| Formula | System | Theory | Remark | Initial-state B 1s binding-energy shift from the perfect crystal (one atom 1.0 Å from the defect's centre) [eV] | Initial-state B 1s binding-energy shift from the perfect crystal (mean over 2 atoms 2.0 Å from the defect's centre) [eV] | Initial-state B 1s binding-energy shift from the perfect crystal (mean over 2 atoms 2.1 Å from the defect's centre) [eV] | Initial-state B 1s binding-energy shift from the perfect crystal (one atom 2.7 Å from the defect's centre, the lower in value of 2 sorts there) [eV] | Initial-state B 1s binding-energy shift from the perfect crystal (one atom 2.7 Å from the defect's centre, the higher in value of 2 sorts there) [eV] |
|---|---|---|---|---|---|---|---|---|
| c-BN | pair made of an oxygen-on-nitrogen substitution and a carbon-on-nitrogen substitution, charge 0 | r²SCAN | such values missed their lab check, which had only other elements | -0.39 | -1.21 | 0.93 | -1.19 | 0.97 |